{"compound": "amorphous InZnO_x (In/Zn = 1/1)", "system": "Zn atom (bonded to 4 O at 1.97 to 2.05 Å), defect-free, melt-quenched sample 4", "method": "LAK on r²SCAN geometries", "remark": "such values missed their lab check; a learned potential made the glass; the sign means little, as η is near 1", "⁶⁷Zn C_Q [MHz]": 13.1}
{"compound": "amorphous In-Ga-Zn oxide (In:Ga:Zn = 5:1:6)", "system": "Zn atom (bonded to 4 O; 3.83 Å from the defect) at an O vacancy (charge +2; the missing O was bonded to 2 In and 2 Zn; nearest metals Zn at 2.0 Å, Zn at 2.4 Å, In at 2.4 Å, In at 2.7 Å and Zn at 3.0 Å)", "method": "HSE06 on r²SCAN geometries", "remark": "such values missed their lab check; a learned potential made the glass", "⁶⁷Zn C_Q [MHz]": -17.1}
{"compound": "amorphous form of InGaZnO4", "system": "Zn atom (bonded to 5 O; to 4 O without the defect; 2.70 Å from the defect) at interstitial H (charge -1; as a hydroxyl; nearest metals Zn at 2.4 Å, Ga at 2.4 Å, Zn at 2.7 Å, In at 3.1 Å and In at 3.3 Å)", "method": "HSE06 on r²SCAN geometries", "remark": "such values missed their lab check; a learned potential made the glass; metals trap two of the electrons, and in HSE06 such forms are almost never as stable as charge +1; includes a lasting rearrangement of the glass", "⁶⁷Zn C_Q [MHz]": -30.3}
{"compound": "amorphous InZnO_x (In/Zn = 2/1)", "system": "Zn atom (bonded to 4 O; 3.41 Å from the defect) at interstitial H (charge -1; as H on metal; nearest metals In at 1.8 Å, In at 1.9 Å, Zn at 2.9 Å, In at 3.0 Å and Zn at 3.4 Å)", "method": "HSE06 on r²SCAN geometries", "remark": "such values missed their lab check; a learned potential made the glass; usually not the lowest form at this charge", "⁶⁷Zn C_Q [MHz]": 17.4}
{"compound": "amorphous InZnO_x (In/Zn = 1/5)", "system": "Zn atom (bonded to 4 O; 3.61 Å from the defect) at an O vacancy (charge +2; the missing O was bonded to 2 In and 2 Zn; nearest metals In at 1.8 Å, Zn at 2.2 Å, Zn at 2.5 Å, In at 2.9 Å and Zn at 3.2 Å)", "method": "r²SCAN", "remark": "such values missed their lab check; a learned potential made the glass", "⁶⁷Zn C_Q [MHz]": -12.6, "electric-field-gradient (EFG) asymmetry η": 0.78}
{"compound": "amorphous indium gallium zinc oxide with an atomic ratio of In:Ga:Zn = 2:1:2", "system": "Zn atom (bonded to 4 O at 1.95 to 2.02 Å), defect-free, melt-quenched sample 3", "method": "r²SCAN with semicore states", "remark": "such values missed their lab check; a learned potential made the glass; the sign means little, as η is near 1", "⁶⁷Zn C_Q [MHz]": -15.2}
{"compound": "amorphous indium gallium zinc oxide with an atomic ratio of In:Ga:Zn = 1:3:2", "system": "Zn atom (bonded to 5 O; 2.71 Å from the defect) at interstitial H (charge -1; as H on metal; nearest metals Zn at 1.6 Å, Ga at 2.2 Å, Zn at 2.7 Å, Ga at 2.9 Å and In at 3.0 Å)", "method": "LAK on r²SCAN geometries", "remark": "such values missed their lab check; a learned potential made the glass; usually not the lowest form at this charge", "⁶⁷Zn C_Q [MHz]": 22.6}
{"compound": "amorphous indium gallium zinc oxide with an atomic ratio of In:Ga:Zn = 2:1:1", "system": "Zn atom (bonded to 5 O at 1.93 to 2.28 Å), defect-free, melt-quenched sample 3", "method": "LAK on r²SCAN geometries", "remark": "such values missed their lab check; a learned potential made the glass", "⁶⁷Zn C_Q [MHz]": -20.2}
{"compound": "amorphous GaZnO_x (Ga/Zn = 1/5)", "system": "Zn atom (bonded to 5 O; 3.73 Å from the defect) at an O vacancy (charge 0; the missing O was bonded to 1 Ga and 2 Zn; nearest metals Ga at 1.6 Å, Zn at 1.7 Å, Zn at 2.4 Å, Zn at 2.8 Å and Zn at 2.8 Å)", "method": "LAK on r²SCAN geometries", "remark": "such values missed their lab check; a learned potential made the glass", "⁶⁷Zn C_Q [MHz]": 19.4}
{"compound": "amorphous indium gallium zinc oxide with an atomic ratio of In:Ga:Zn = 1:3:6", "system": "Zn atom (bonded to 5 O at 1.93 to 2.39 Å), defect-free, melt-quenched sample 1", "method": "HSE06 on r²SCAN geometries", "remark": "such values missed their lab check; a learned potential made the glass", "⁶⁷Zn C_Q [MHz]": 23.1}
{"compound": "amorphous InZnO_x (In/Zn = 1/3)", "system": "Zn atom (neighbours O at 1.89, 1.99, 2.00 and 2.02 Å; nearest metal Zn at 2.61 Å; 3.93 Å from the defect) at interstitial H (charge +1; as a hydroxyl; nearest metals Zn at 2.5 Å, In at 2.6 Å, Zn at 2.6 Å, Zn at 2.6 Å and Zn at 2.6 Å)", "method": "LAK on r²SCAN geometries", "remark": "such values missed their lab check; a learned potential made the glass", "⁶⁷Zn C_Q [MHz]": -17.5, "electric-field-gradient (EFG) asymmetry η": 0.69}
{"compound": "amorphous In-Ga-Zn oxide (In:Ga:Zn = 3:1:1)", "system": "Zn atom (bonded to 4 O; 3.74 Å from the defect) at an O vacancy (charge 0; the missing O was bonded to 2 In and 1 Zn; nearest metals In at 1.3 Å, In at 2.2 Å, Zn at 2.8 Å, Ga at 3.2 Å and In at 3.5 Å)", "method": "HSE06 on r²SCAN geometries", "remark": "such values missed their lab check; a learned potential made the glass; includes a lasting rearrangement of the glass", "⁶⁷Zn C_Q [MHz]": 27.4}
{"compound": "amorphous indium gallium zinc oxide with an atomic ratio of In:Ga:Zn = 4:2:3", "system": "Zn atom (bonded to 4 O; 3.49 Å from the defect) at an O vacancy (charge 0; the missing O was bonded to 2 In and 2 Ga; nearest metals Ga at 1.5 Å, Ga at 1.9 Å, In at 2.4 Å, In at 2.5 Å and Zn at 3.5 Å)", "method": "LAK on r²SCAN geometries", "remark": "such values missed their lab check; a learned potential made the glass; it may ionize in a larger cell", "⁶⁷Zn C_Q [MHz]": -22.5}
{"compound": "amorphous In-Ga-Zn oxide (In:Ga:Zn = 1:1:2)", "system": "Zn atom (bonded to 4 O; 3.81 Å from the defect) at an O vacancy holding one H (charge -1; as H on metal; the missing O was bonded to 1 In and 2 Zn; nearest metals Zn at 1.9 Å, Zn at 2.3 Å, Zn at 2.9 Å, In at 2.9 Å and Zn at 3.3 Å)", "method": "LAK on r²SCAN geometries", "remark": "such values missed their lab check; a learned potential made the glass; it may ionize in a larger cell; metals trap two of the electrons, and in HSE06 such forms are almost never as stable as charge +1; includes a lasting rearrangement of the glass; the sign means little, as η is near 1", "⁶⁷Zn C_Q [MHz]": 20.1}
{"compound": "amorphous Ga-Zn oxide (Ga:Zn = 1:1)", "system": "Zn atom (bonded to 4 O; 3.27 Å from the defect) at interstitial H (charge -1; as H on metal; nearest metals Zn at 1.6 Å, Zn at 1.9 Å, Ga at 2.2 Å, Ga at 3.0 Å and Ga at 3.1 Å)", "method": "LAK on r²SCAN geometries", "remark": "such values missed their lab check; a learned potential made the glass; usually not the lowest form at this charge", "⁶⁷Zn C_Q [MHz]": 10.5}
{"compound": "amorphous In-Ga-Zn oxide (In:Ga:Zn = 5:1:3)", "system": "Zn atom (bonded to 5 O; 2.62 Å from the defect) at interstitial H (charge -1; as a hydroxyl; nearest metals Zn at 2.3 Å, Zn at 2.6 Å, Zn at 2.6 Å, In at 2.7 Å and Ga at 3.0 Å)", "method": "HSE06 on r²SCAN geometries", "remark": "such values missed their lab check; a learned potential made the glass; it may ionize in a larger cell; metals trap two of the electrons, and in HSE06 such forms are almost never as stable as charge +1", "⁶⁷Zn C_Q [MHz]": 15.9}
{"compound": "amorphous indium gallium zinc oxide with an atomic ratio of In:Ga:Zn = 2:3:1", "system": "Zn atom (bonded to 3 O and 1 H; to 4 O without the defect; 1.70 Å from the defect) at an O vacancy holding two H (charge 0; as two H on metals; the missing O was bonded to 1 In and 2 Ga; nearest metals Ga at 1.8 Å, In at 2.1 Å, Ga at 2.5 Å, Zn at 3.3 Å and Ga at 3.4 Å)", "method": "HSE06 on r²SCAN geometries", "remark": "such values missed their lab check; a learned potential made the glass", "⁶⁷Zn C_Q [MHz]": 19.7}
{"compound": "amorphous InZnO_x (In/Zn = 1/2)", "system": "Zn atom (bonded to 4 O at 1.91 to 2.05 Å), defect-free, melt-quenched sample 2", "method": "r²SCAN with semicore states", "remark": "such values missed their lab check; a learned potential made the glass", "⁶⁷Zn C_Q [MHz]": 41.3}
{"compound": "amorphous indium gallium zinc oxide with an atomic ratio of In:Ga:Zn = 1:1:4", "system": "Zn atom (bonded to 4 O at 1.92 to 2.03 Å), defect-free, melt-quenched sample 4", "method": "HSE06 on r²SCAN geometries", "remark": "such values missed their lab check; a learned potential made the glass", "⁶⁷Zn C_Q [MHz]": 21.5}